[a dielectric-dependent hybrid + SOC] β-(AlxGa1−x)2O3 (x = 0.125)/β-(AlxGa1−x)2O3 (x = 0.625), (010) orientation, at the in-plane lattice constant of β-AlGaO3 (remark: this method failed a lab check: barrier for holes): hole barrier from the first layer into the second = 0.105 eV